Computed values

- diffusion of the pair of substitutional S and a vacancy on Co sites along the Σ11 (113)[1-10] symmetric tilt grain boundary in fluorite CoSi2: DFT (r2SCAN) (remark: not checked against measurements; not relaxed in its magnetic state) defect segregation energy, E_seg, from the CoSi2 bulk to the boundary (negative for attraction) -2.53 eV
- diffusion of the Co self-interstitial along the coincidence interface of Si-terminated CoSi2(111) with bcc Ta(110), matched at 5:8 surface cells, rotated by 24.7°, Ta strained by 0.5% and -1.5%: DFT (r2SCAN) (remark: this method missed its lab check; an idealized interface) defect segregation energy, E_seg, from the CoSi2 bulk to the boundary (negative for attraction) 0.22 eV